Simulation summary

| Crystal | Case | Functional | Remark | Slab energy in excess of the bulk crystal divided by the total area of both surfaces [J m-2] | Relative energy ΔE referenced to monoclinic P21/c bulk [meV per cation] | Magnitude of the vacuum-level step across the film [eV] |
|---|---|---|---|---|---|---|
| isolated slab with 3 metal-atom layers built from bulk P21/c ZrO2 in the (-101) orientation | bare surfaces | r2SCAN on r2SCAN+rVV10 geometries | not checked against measurements; the film left that phase as it relaxed, and what it became depends on the search | 1.293 | 951.8 | 0.00 |